First-principles data

When the (010) facet of HfZrO4 (hafnium zirconate) (Pc, No. 7) is calculated with DFT-r2SCAN, the surface energy is 1.59 J/m2.
We ran DFT-r2SCAN on the YNi3Zn9 (011) surface (C2/m, No. 12) (spin polarization neglected) and found that its surface energy is 1.42 J/m2.
We ran DFT-r2SCAN on the NiTi2S4 (103) surface (C2/m, No. 12) and found that its surface energy is 0.50 J/m2.
When the BeSi30N40 (100) surface (Pm, No. 6) is calculated with DFT-r2SCAN (remark: may be polar), the surface energy is 2.65 J/m2.